Calculated properties

- (010)-oriented Bi2La4AsN2 surface (space group C2/m), 8.3 Å thick: DFT-PBEsol specific surface energy 0.79 J m-2
- (110)-oriented CuNiPd surface (space group I4mm), 3.7 Å thick: DFT (r2SCAN) electronic density of states near the Fermi level (within about 0.2 eV) 0.752 states/eV per atom, spin polarisation near the Fermi level -50.36 %, maximum spin magnetic moment on a single atom 1.013 Bohr magnetons